## hydrogen interstitial (H_i) in the vicinity of the SiO$_{2}$–4H-SiC(11-20) interface, 1.8 Å deep in the amorphous SiO$_{2}$ measured from interface #1, number of O bonds 1 for charge +1 e and 1 for charge -1 e
HSE results
remark: one site in one model; shallow levels aren't counted; its rebonding leaves an atom further out short of a bond; the defect moves or rebonds away from this site; the H stays a proton, with its electrons on the stack's own atoms; its depth differs with its charge
stable charge with the Fermi level at the VBM of 4H-SiC: 1 e
stable charge with the Fermi level at the CBM of 4H-SiC: -1 e